First-principles data

According to PBEsol on rescaled r²SCAN geometries, (110) cleavage through a layer of interstitial H in Nb (Im-3m) (Γ_H = 3.24 nm⁻² (1 per 4 primitive 2D cells), cell charge q = 0, cleaved between atomic planes spaced by 2.34 Å) (remark: not checked against measurements) has a change in work of separation per H solute atom vs. the undoped crystal, without surface relaxation of -0.13 eV, a critical stress σc for rigid cleavage, estimated at the r²SCAN peak-stress opening of 28.7 GPa and an estimated change in peak cohesive stress (σ_max − σ_max,pure)/σ_max,pure at the r2SCAN peak-traction opening of 7.3 %.

At the DFT-r2SCAN level, (100) cleavage through a layer of interstitial H in Ir (Fm-3m) (1 H per primitive in-plane unit cell (planar density 13.54 × 10¹⁴ cm⁻²), electrically neutral cell, fracture plane between layers originally 1.92 Å apart) (remark: not checked against measurements) shows a change in work of separation per H solute atom vs. the undoped crystal, without surface relaxation of -1.97 eV, a peak tensile stress in unrelaxed cleavage of 21.6 GPa and a relative change in cohesive strength (peak traction) vs. the pure crystal of -55.4 %.